Simulation summary

## Pca2₁ ZrO2 with 6.25% Ge on the cation sites, stress-free, Zr30Ge2O64 SQS supercell, one configuration
r2SCAN meta-GGA results
remark: not checked against measurements
one third of the trace of the optical dielectric tensor: 4.97